Crystal	Case	Theory	⟨Σq_IAO⟩ of the outer waters [e]
aqueous [Ge(OH)4]	tetrahedral, singlet	ωB97M-V/SMD//B3LYP-D4 with 12 explicit outer waters	0.11